At the PBE+D3(BJ) level, rhombohedral TiZrNTe₂ (space group R3m) shows a formation energy per atom of -1.09 eV per atom.